Calculations on a Hf atom (bonded to 6 O at 1.94 to 2.20 Å; 2.8 Å from the defect's centre; 3.1 Å into the amorphous HfO2 from the SiO2/HfO2 interface nearest the channel's lower face) at interstitial H (charge +1; 1.0 Å into the amorphous HfO2 from the SiO2/HfO2 interface nearest the channel's lower face) in a stack of HfO2 on Si(110) with an interfacial SiO2 layer with PBEsol ΔSCF on HSE06 geometries (remark: atoms' shifts narrowly missed their lab check; one small model of the interface; without the defect, a final state kept from drawing electrons into an empty level; a final state kept from drawing electrons into an empty level; the frozen core made Hf's shifts 21% too large in test molecules) yield a core-level Hf 4f binding-energy shift (relative to the same atom without the defect) of 0.66 eV, an initial-state part of the Hf 4f shift (relative to the same atom without the defect) of 0.68 eV and a final-state (screening) part of the Hf 4f shift (relative to the same atom without the defect) of -0.02 eV.
Calculations on a Hf atom (bonded to 5 O at 2.03 to 2.15 Å and 3 Ru at 3.05 to 3.57 Å; 2.8 Å into the amorphous HfO2 from the electrode's outer plane) in a stack of Ru(0001)/a-HfO2/Ru(0001) with LAK ΔSCF on r2SCAN geometries (remark: atoms' shifts narrowly missed their lab check; one small model of the interface; the stack has a lower, rebuilt form; the shift's zero is unsure by a few tenths of an eV; the frozen core made Hf's shifts 21% too large in test molecules) yield a core-level Hf 4f binding-energy shift (relative to the mean line 3 to 5.5 Å from the metal in the amorphous HfO2) of -0.35 eV.
With HSE06 ΔSCF on r2SCAN geometries, we obtain for the H_i-F_O associate in baddeleyite-type hafnium oxide (charge 0, on the O site with 3 Hf at 2.04 to 2.14 Å, atom: Hf with 1 H at 2.00 Å, 6 O at 2.08 to 2.24 Å and 1 F at 2.19 Å, 2.0 Å from the defect) (remark: such values missed their lab check, which had only other elements; the frozen core may make Hf's shifts 10 to 20% too large) a core-level Hf 4f binding-energy shift (relative to the perfect crystal) of -0.01 eV.
Calculations on a Hf atom (bonded to 7 O at 1.99 to 2.62 Å; 0.3 Å into the amorphous HfO2 from the interface) in a stack of amorphous HfO2 on amorphous Al2O3 with HSE06 ΔSCF (remark: atoms' shifts narrowly missed their lab check; one small model of the interface; the frozen core made Hf's shifts 21% too large in test molecules) yield a core-level Hf 4f binding-energy shift (relative to the mean line inside the amorphous HfO2) of 0.63 eV.
With r2SCAN ΔSCF, we obtain for the Si_Hf-F_O associate in HZO (HfZrO4) (space group Pc) (polar orthorhombic phase, Hf and Zr in alternate (001) planes, charge +1, on the O site with 2 Hf at 2.04 to 2.13 Å and 1 Zr at 2.17 Å, atom: Hf with 1 F at 2.07 Å and 6 O at 2.10 to 2.22 Å, 2.1 Å from the defect) (remark: such values missed their lab check, which had only other elements; the frozen core may make Hf's shifts 10 to 20% too large) a core-level Hf 4f binding-energy shift (relative to the perfect crystal) of 0.38 eV, an initial-state part of the Hf 4f shift (relative to the perfect crystal) of 0.32 eV and a final-state (screening) part of the Hf 4f shift (relative to the perfect crystal) of 0.06 eV.
With PBEsol ΔSCF on HSE06 geometries, we obtain for a Hf atom (bonded to 1 H at 1.98 Å and 7 O at 2.06 to 2.26 Å; bonded to the added H; 4.0 Å into the orthorhombic Hf0.5Zr0.5O2 from the interface) at interstitial H (charge -1; 4.1 Å into the orthorhombic Hf0.5Zr0.5O2 from the interface) in a stack of orthorhombic Hf0.5Zr0.5O2(100) on amorphous SiO2 (remark: atoms' shifts narrowly missed their lab check; one small model of the interface; the alloy is an ordered stand-in; the frozen core made Hf's shifts 21% too large in test molecules) a core-level Hf 4f binding-energy shift (relative to the same atom without the defect) of -0.34 eV, an initial-state part of the Hf 4f shift (relative to the same atom without the defect) of -0.23 eV and a final-state (screening) part of the Hf 4f shift (relative to the same atom without the defect) of -0.11 eV.
With r2SCAN ΔSCF on HSE06 geometries, we obtain for a Hf atom (bonded to 5 O at 1.94 to 2.19 Å and 1 F at 2.33 Å; bonded to the added F; 1.4 Å into the amorphous HfO2 from the interface) at an O vacancy with added F (charge +1; 0.1 Å into the amorphous HfO2 from the interface) in a stack of amorphous SiO2 with an amorphous HfO2 overlayer (remark: atoms' shifts narrowly missed their lab check; one small model of the interface; the frozen core made Hf's shifts 21% too large in test molecules) a core-level Hf 4f binding-energy shift (relative to the same atom without the defect) of 0.51 eV.
With LAK ΔSCF on r2SCAN geometries, we obtain for a Hf atom (bonded to 6 O at 1.96 to 2.25 Å and 1 N at 2.88 Å; 2.8 Å from the defect's centre; 2.8 Å into the monoclinic HfO2(010) from the electrode's outer plane) at an O vacancy (2.0 Å into the monoclinic HfO2(010) from the electrode's outer plane) in a stack of m-HfO2(010) with TiN(001) top and bottom electrodes (remark: atoms' shifts narrowly missed their lab check; one small model of the interface; the stack has a lower, rebuilt form; without the defect, a final state screened by an electron from the metal, up to 1 eV under the poorly screened one; the frozen core made Hf's shifts 21% too large in test molecules) a core-level Hf 4f binding-energy shift (relative to the same atom without the defect) of -0.51 eV.